Crystal & Space group & System & Functional & V/N [Å^3/atom] \\
\hline
InAlN$_2$ & P3m1, no. 156 & biaxially strained by -2% in the (0001) plane & DFT (PBE) & 12.9 \\